Simulation summary

## Zn2SnS4 (I-42m)
PBEsol+U results
directionally averaged hole effective mass (harmonic mean): 0.520 m_e

## MgCN₂ (P6₃/mmc, #194)
r2SCAN results
remark: doubtful: two programs disagree under PBEsol
orientation-averaged phonon thermal conductivity at 300 K: 24.94 W m-1 K-1
in-plane (⊥ c) lattice thermal conductivity at 300 K: 24.68 W m-1 K-1
lattice thermal conductivity κ_L along c at 300 K: 25.46 W m-1 K-1
isotropic average of the lattice thermal conductivity tensor at 300 K in the absence of isotopic disorder: 25.79 W m-1 K-1

## RuGaGe (F4̄3m, #216)
PBEsol results
remark: without LO-TO splitting
highest phonon wavenumber at q = 0 (without LO–TO splitting): 186 cm^-1

## SnPbCl₄ (P1̄, #2)
r2SCAN results
atomic volume: 30 Å^3/atom